First-principles data

- Au₂CuPbSe₄ (I4̄2m, no. 121): HSE06 hybrid DFT E_f -0.09 eV/atom
- La₂W (I4/mmm, no. 139): rMS-RPBEl volume 29.6 Å³/atom